[r2SCAN+rVV10] Ag-doped, O-deficient tetragonal Hf0.5Zr0.5O2 (P42/nmc) with Ag on 6.25% of cation sites and compensating vacancies on 4.69% of O sites, stress-free, Hf15Zr15Ag2O61 SQS supercell, one configuration (remark: the tetragonal cell is distorted, and is tetragonal only on average): average AIM (Bader) charge of Ag = 0.67 e, average AIM (Bader) charge of Hf = 2.73 e, average AIM (Bader) charge of Zr = 2.69 e, average AIM (Bader) charge of O = -1.35 e